Compound & Symmetry & Case & Theory & Remark & Surface energy [J/m2] \\
\hline
Ti2Fe3Al(11-23) surface & P6_3/mmc & - & DFT-r2SCAN & - & 2.54 \\
LiCa6Ni5N6(010) surface & P2/m & - & DFT-PBEsol & - & 1.39 \\
SrCaVWO6 & P-1 & (111) surface & DFT-r2SCAN & - & 1.39 \\
akimotoite (magnesium metasilicate) & R-3 & (2-1-16) surface plane & DFT-r2SCAN & - & 1.34 \\
Ba4TiIr2O12(11-22) surface & P6_3mc & - & DFT-r2SCAN & - & 0.80 \\
Co2MnSi(010) surface & Cmcm & - & DFT-r2SCAN & - & 2.22 \\
alumotantite (aluminum orthotantalate) & - & (111) surface plane & DFT-r2SCAN & - & 1.48 \\
C14 Laves phase NbFe2 & P63/mmc & (0001) surface & DFT-r2SCAN & - & 2.66 \\
CeCuSe2(001) surface & P2_1/c & - & DFT-r2SCAN & - & 0.53 \\
NbMn2(211) surface & I4/mmm & - & r2SCAN+rVV10 & - & 2.52 \\
orthorhombic calcium dichloride(100) surface & Pnnm & - & DFT-r2SCAN & perhaps lowered by a distortion & 0.32 \\
CaNbO3(201) surface & Pnma & - & DFT-r2SCAN & perhaps lowered by a distortion & 1.29 \\
MnNiGe & F-43m & (111) surface & DFT-r2SCAN & - & 1.37 \\
Na2GeS3(310) surface & Cmc2_1 & - & DFT-r2SCAN & perhaps lowered by a distortion & 0.33 \\
Nb3W3Mn7(11-23) surface & R3m & - & DFT-r2SCAN & - & 2.60 \\
Mn2Co2Al3 & I4/mmm & (001) surface & DFT-r2SCAN & - & 1.83 \\
Fe2NiCu(111) surface & P4/mmm & - & DFT-r2SCAN & - & 2.18 \\
Pd7B3(0001) surface & P6_3mc & - & DFT-r2SCAN & - & 1.61 \\
ScSnO2(01-18) surface & R-3m & - & DFT-r2SCAN & - & 0.73 \\
Ba2Zn4Mn2As2Te5 & I-4m2 & (103) surface & r2SCAN+rVV10 & may be polar & 0.69 \\
Pr2NiO4(112) surface & P4_2/ncm & - & r2SCAN+U & - & 1.15 \\
La3Th9Sb13Te3(3-2-12) surface & R3 & - & r2SCAN+rVV10 & - & 1.07 \\
Ca2VMoN4 & P63/mmc & (10-11) surface & DFT-r2SCAN & - & 1.61 \\
Co2VSi(110) surface & Fm-3m & - & DFT-r2SCAN & - & 2.46 \\
VCrAl(001) surface & I4mm & - & DFT-r2SCAN & may be polar & 2.20 \\
plumbous bromide(110) surface & Fm-3m & - & DFT-r2SCAN & - & 0.16 \\
Hf2IrCu(211) surface & Fm-3m & - & DFT-r2SCAN & - & 1.98 \\
ScTi4Mn2(10-14) surface & R-3m & - & DFT-r2SCAN & - & 1.52 \\
KFeO2 & Pna21 & (011) surface & r2SCAN+U & may be polar & 0.98 \\
Cs2CdGe4(111) surface & F-43m & - & DFT-r2SCAN & may be polar & 0.32 \\
RbPO3 & Cmcm & (132) surface & DFT-r2SCAN & - & 0.16 \\
NaHgAs(210) surface & Pnma & - & DFT-r2SCAN & - & 0.35 \\